Calculated properties

Crystal & Symmetry & System & Method & Remark & Result \\
\hline
LuAuSSe & C2/m & - & TM & - & reciprocal of the direction-averaged inverse hole effective mass 0.336 m0 \\
Au2HfSe3 & C2/m & - & r2SCAN & doubtful & reciprocal of the direction-averaged inverse hole effective mass 0.519 m0 \\
Sr4Sn3O10 & I4/mmm & +2.4% biaxial strain in the (100) plane, other dimensions held & r2SCAN & - & reciprocal of the direction-averaged inverse hole effective mass 1.322 m0; mean in-plane normal stress in the tension-positive convention 7.542 GPa \\
NaAgO$_{2}$ & Cmcm & - & TPSS & - & reciprocal of the direction-averaged inverse hole effective mass 2.066 m0 \\
RbZnSeH & R$\bar{3}$m & - & LDA & - & reciprocal of the direction-averaged inverse hole effective mass 0.503 m0 \\
Sb4SSe3Te2 & R3m & -3% biaxial strain in the (0001) plane & r2SCAN+rVV10 & - & reciprocal of the direction-averaged inverse hole effective mass 3.064 m0 \\
MgS & R3m & - & TASK & - & reciprocal of the direction-averaged inverse hole effective mass 0.891 m0 \\
MgMnSe$_{2}$ & P$\bar{4}$m2 & (001)-plane biaxial strain: +1% & AM05 & - & reciprocal of the direction-averaged inverse hole effective mass 0.425 m0; max. atomic spin moment m$_{s}$ 4.460 μ_B \\